DFT results

| Formula | System | Method | Remark | Result |
|---|---|---|---|---|
| hydroxylated monoclinic-phase HfO2(-111) at 2.3 terminal OH, 2.3 bridging OH and 2.3 H2O per nm² | reaction O-H* + MoO2Cl2 → O-MoO2Cl* + HCl (first ligand exchange), 1.31 nm² supercell | r2SCAN+rVV10 | other bonds change too; the saddle covers only part of the step; charges from the smooth valence density | Bader charge of the reacting O atom at the transition state -1.26 e; Bader charge of the reacting H atom at the transition state 0.63 e; Bader charge of the reacting Mo atom at the transition state 2.63 e; Bader charge of the reacting Cl atom at the transition state -0.72 e |
| α-cristobalite SiO2(101) with 4.9 single silanols per nm² | reaction O-Al(NMe2)2* + NH3 → O-Al(NH2)(NMe2)* + HNMe2 (co-reactant's ligand exchange; following O-H* + Al(NMe2)3 → O-Al(NMe2)2* + HNMe2; the grafted Al is bonded to one O and one OH of the surface), 1.63 nm² cell | r2SCAN+rVV10 | the saddle covers only a later part of the step; charges from the smooth valence density | Bader charge of the reacting O atom at the transition state -1.53 e; Bader charge of the reacting Al atom at the transition state 2.44 e |